Within HSE06, AlMo2(BO3)3 (space group P-3c1) is found to have a magnetic moment of 0.00 μB/atom. Within r²SCAN, Sc5Si2 (space group C2/m, No. 12) is found to have a magnetic moment of 0.00 μB/atom.